Computed values

formula	functional	remark	hopping diffusion barrier in the second easiest direction [eV]
single molybdenum adatom on the bare NiSi(010) surface indexed in the Pnma setting with b as the smallest lattice parameter	rev-vdW-DF2	the same calculation in r2SCAN+rVV10 missed its lab check on barriers; probably depends on the cell's size; the thin slab distorts; the surface is metastable, as it has a lower form	3.002